Crystal & Symmetry & System & Theory & Enthalpy of formation [eV/atom] & observed \\
\hline
InN$_2$Ti & #129 & superlattice with 2/2 periodicity & DFT (PBEsol) & -0.7 & - \\
AlAsBN & #160 & - & PBEsol+D3 & -0.6 & - \\
BrCsO$_3$ & #160 & - & LAK & -0.8 & formation enthalpy -374.5 kJ/mol (single crystal, 298 K) \\
Ge$_3$Ta & #139 & - & DFT-LDA & 0.2 & - \\
CoRuAl2 & P4/mmm & 1 + 1 superlattice & DFT (r2SCAN) & -0.6 & - \\
HgI$_4$Na$_2$ & #111 & - & DFT (r2SCAN) & -1.1 & - \\
BInSb$_2$ & #115 & - & PET-OMAD-S (machine-learned potential) & 0.4 & - \\
MgS$_3$Zn$_2$ & #156 & - & DFT-LDA & -1.1 & - \\
B$_2$NP & #8 & - & PBE+D3 & -0.4 & - \\
ZnCSe3 & R-3c & - & MACE-MPA-0+D3(BJ) (machine-learned potential) & 0.2 & - \\
ordered ZnSe$_{0.25}$Te$_{0.75}$ & #115 & - & DFT (PBEsol) & -0.5 & - \\
AuPt$_2$Sc$_3$ & #164 & - & AM05 & -1.1 & - \\
HfN$_2$Nb & #187 & - & WC & -1.8 & - \\
MgSe$_2$TeZn$_2$ & #156 & - & DFT (PBEsol) & -0.7 & - \\
ordered Ge$_{0.5}$Si$_{0.5}$O$_2$ & #82 & - & DFT (PBE) & -2.1 & - \\